DFT results

- GaInSe2 (space group Cm), nanosheet, 3-layer-thick film: HSE06@PBE conduction band minimum below the vacuum level 4.19 eV
- HfZrO4 (space group Pc), (010) surface, 15.7 Å film: PBEsol conduction band minimum below the vacuum level 3.55 eV
- GeNa2O4Zn (010) surface (space group C2/m), 6.1 Å thick layer: HSE06@PBE conduction band minimum below the vacuum level 2.63 eV
- Na2PtC2 (space group P-3m1), (11-20) surface, 4.5 Å film: PBE conduction band minimum below the vacuum level 2.14 eV